DFT results

- pristine Cu(100), surface Cu atom (bonded to 8 Cu, and to N of the adsorbate; 0.1 Å above the adsorbate-free surface's top heavy atom) beside reacted N2O (split into N2 (on Cu) and O (on Cu)), surface concentration Γ = 0.99 nm⁻²: PBEsol ΔSCF on r2SCAN+rVV10 geometries (remark: other products may be lower) core-level Cu 2p3/2 binding energy (from the Fermi level, calibrated to one measured line) 932.83 eV, core-level Cu 2p3/2 binding-energy shift (relative to the substrate's own line) 0.02 eV